First-principles data

Calculations on the (100) surface of CsO2Cl in Cmcm (6.5 Å film) with DFT (r2SCAN) yield a mean distance to the closest neighbouring atom of 1.932 Å, a distance between the top and bottom atomic planes of the slab of 5.479 Å and a shortest interatomic distance d_min of 1.557 Å.